First-principles data

ScSbFe₂O₆ (R3), in the ScSbNi₂O₆ lattice | HSE06 hybrid DFT | largest on-site spin moment 3.711 Bohr magnetons
Mn2GeS4 (I-42m), on the lattice of Mn2GeSe4 | TASK | largest on-site spin moment 4.349 Bohr magnetons [measured: unstrained Mn2GeS4 (orthorhombic, Pnma): ordered moment = 4.7 μB (for Mn, 4.2 K)]
BaCo₂F₆ (P-31m), [11-20] axis strained uniaxially by +2.4% | GGA-PBEsol | largest on-site spin moment 2.626 Bohr magnetons | energy relative to the unstrained structure 0.925 meV atom⁻¹ | axial stress under uniaxial loading (tensile positive) 0.841 GPa
PtNO₂F₆ (Cmmm), at a pressure of 3 GPa | PBEsol+SOC | largest on-site spin moment 0.223 Bohr magnetons | maximum on-site orbital magnetic moment (absolute value) 0.301 Bohr magnetons
Ba₂IrNiO₆ (Fm-3m) | SCAN | largest on-site spin moment 1.741 Bohr magnetons
Sr₂Mn₂OS₂F₂ (I4/mmm) | DFT-LDA | largest on-site spin moment 4.041 Bohr magnetons
Ge2NiF6 (P-3) | r²SCAN+SOC | largest on-site spin moment 1.767 Bohr magnetons | maximum on-site orbital magnetic moment (absolute value) 0.094 Bohr magnetons
Fr2RhF5 (P4/mmm) | r2SCAN meta-GGA | largest on-site spin moment 0.000 Bohr magnetons
TmBi₂O₄Br (P4/mmm), (001) biaxial strain, ε = +0.75% | HISS | largest on-site spin moment 1.978 Bohr magnetons
MnZn₃Te₄ (P-42m), (110) biaxial strain, ε = +1.6% | vdW-DF2 | largest on-site spin moment 4.132 Bohr magnetons
Sr₂RuAlO₆ (Fm-3m), (001) plane strained biaxially by +1.5%, remaining dimensions unchanged | r2SCAN meta-GGA (remark: not the ground state) | largest on-site spin moment 1.718 Bohr magnetons | energy relative to the unstrained structure 6.659 meV atom⁻¹ | mean biaxial stress (tension positive) 5.971 GPa
KLu₂FeO₆ (R-3) | PBEsol+SOC | largest on-site spin moment 2.300 Bohr magnetons | maximum on-site orbital magnetic moment (absolute value) 0.012 Bohr magnetons
FeAsS₄ (C2/m) | r2SCAN meta-GGA (remark: not the ground state) | largest on-site spin moment 1.167 Bohr magnetons
AgMnInTe₃ (P1) | r²SCAN+rVV10 | largest on-site spin moment 4.460 Bohr magnetons
CrAlS₃ (Cmc2₁) | PBEsol0 | largest on-site spin moment 3.048 Bohr magnetons
CuGeF₆ (P-1) | DFT-LDA | largest on-site spin moment 0.739 Bohr magnetons